DFT results

Q: What does PBEsol give for ordered CdS₀.₅Se₀.₅ in P4̄m2, #115 (-1.6% equibiaxial strain in (001))?
A: The conduction-band effective mass is 0.07 m0.

Task: estimate the PBE result for cubic CdTe (-3% strain applied along the [001] axis).
Answer: conduction-band effective mass 0.05 m0
Experiment gives unstrained CdTe (zincblende, F-43m) an electron mass of 0.1 m_e (300 K).

Q: What does rev-vdW-DF2 give for Al2SeS in R3m?
A: The conduction-band effective mass is 0.46 m0.

Task: estimate the PBEsol result for BaF₂ in Fm3̄m, #225 (cell parameters taken from PbF₂).
Answer: conduction-band effective mass 0.47 m0

Q: What does r2SCAN give for SrCAs₂ in R3̄m, #166 (remark: doubtful)?
A: The conduction-band effective mass is 0.29 m0.

Q: What does r2SCAN give for CaGeN₂ in R3̄m, #166?
A: The conduction-band effective mass is 0.33 m0.

Q: What does r2SCAN give for CaAgTeF in P4/nmm, #129?
A: The conduction-band effective mass is 0.27 m0.

Q: What does LDA give for KO3Br in R3m (+2.4% biaxial strain in the (0001) plane)?
A: The conduction-band effective mass is 0.57 m0.

Task: estimate the TASK result for wurtzite BeO in P6₃mc, #186.
Answer: conduction-band effective mass 0.57 m0

Task: estimate the PBEsol result for ordered Sn₀.₅Si₀.₅O₂ in Cmmm, #65.
Answer: conduction-band effective mass 0.27 m0

Task: estimate the PBE result for ordered Sc₀.₅In₀.₅N in R3̄m, #166.
Answer: conduction-band effective mass 0.71 m0

Task: estimate the PBEsol result for MgZn₂O₃ in I4̄m2, #119 (+3% strain applied along the [001] axis).
Answer: conduction-band effective mass 0.22 m0

Task: estimate the LDA result for Cs₂NaYBr₆ in Fm3̄m, #225 (cell parameters taken from Cs₂NaYCl₆).
Answer: conduction-band effective mass 0.81 m0

Q: What does r2SCAN give for GaBP₂ in P3m1, #156?
A: The conduction-band effective mass is 0.32 m0.

Task: estimate the PBE+D4 result for Ca₃NSb in Pm3̄m, #221.
Answer: conduction-band effective mass 0.14 m0

Task: estimate the PBE result for B₂NP in Pmc2₁, #26 (remark: doubtful).
Answer: conduction-band effective mass 0.28 m0

Task: estimate the PBEsol result for CsNa3Cl4 in Pm-3m.
Answer: conduction-band effective mass 0.43 m0

Task: estimate the LDA result for rock-salt NaBr (-1.5% biaxial strain in (110), no Poisson relaxation).
Answer: conduction-band effective mass 0.29 m0

Task: estimate the PBE result for zinc-blende BP.
Answer: conduction-band effective mass 0.31 m0
As measured, it has an electron mass of 0.67 m_e (zincblende, 300 K).

Q: What does WC give for K₂CdCl₄ in I4/mmm, #139?
A: The conduction-band effective mass is 0.51 m0.

Task: estimate the LDA result for ilmenite-type MgSnO₃.
Answer: conduction-band effective mass 0.29 m0

Q: What does mBJ give for Na₂O in Fm3̄m, #225?
A: The conduction-band effective mass is 0.54 m0.

Task: estimate the PBE result for ScGa₂AlN₄ in P4̄m2, #115.
Answer: conduction-band effective mass 0.27 m0

Task: estimate the PBE result for tetragonal rutile SnO₂ (3 GPa).
Answer: conduction-band effective mass 0.19 m0
In experiments on SnO2 (P42/mnm) at ambient pressure, the electron mass is 0.3 m_e (density-of-states).